First-principles data

Q: What does PET-OMat-S (machine-learned potential) give for the point defect Bi(Pd) (9-fold site) in orthorhombic Pd3S (space group Cmcm, #63) (site fraction 1/24)?
A: The substitution energy is 0.43 eV.

Q: What does r²SCAN+rVV10 give for the point defect Cu(Mn) in Cu2Sb-type manganese aluminum germanide (space group P4/nmm, #129) (site fraction 1/8)?
A: The density of states within about 0.4 eV of the Fermi level is 0.358 states/eV per atom, the spin polarisation near the Fermi level is 12.93 %, the net spin moment of the cell is 17.74 μB and the largest spin moment on one atom is 2.893 μB.

Task: estimate the r²SCAN+D3(BJ) result for the (010) surface of Cs2PdAuO4 (space group Amm2) (5.2 Å film).
Answer: density of states within about 0.2 eV of the Fermi level 0.724 states/eV per atom

Task: estimate the DFT (PBEsol) result for CaCuAuSiSe4 (space group C2).
Answer: density 5.928 g/cm³, mean distance to the nearest neighbour 2.420 Å, lattice constant a 9.495 Å, lattice constant b 7.507 Å, lattice constant c 6.715 Å and β of the conventional cell 131.0 °

Task: estimate the optB86b-vdW result for Ti5Al2C3 MAX phase.
Answer: density of states within about 0.4 eV of the Fermi level 0.362 states/eV per atom

Q: What does r2SCAN meta-GGA give for the point defect Cd(Al) (8-fold site) in rhombohedral HfNi4Al3 (space group R-3m, #166) (site fraction 1/12)?
A: The substitution energy is 1.55 eV.

Task: estimate the r²SCAN+rVV10 result for the (001) surface plane of monoclinic potassium tetrachloroferrate(III) (space group P2_1/c, #14) (9.7 Å thick layer) (remark: doubtful: it includes the strain energy of another functional's geometry).
Answer: surface energy 0.12 J/m²

Q: What does PBEsol+DMFT give for the (10-10) surface plane of hexagonal Y2Fe3Si (space group P6_3/mmc, #194) (4.4 Å thick layer)?
A: The theoretical band gap is 0.00 eV.